F atom at the [1-100]-axis symmetric tilt grain boundary on the (11-22) plane of hcp Ru, on the most open Ru site of the GB, 1 solute/0.95 nm²
functional: r2SCAN
remark: this method missed its lab check
E_seg relative to a substitutional site in bulk Ru (negative if bound): -0.38 eV